When 2H-molybdenum disulfide (P63/mmc, hexagonal) is calculated with r2SCAN+D4, with polar phonons by Feynman's polaron, the mass of the holes' large polaron is 0.761 mₑ.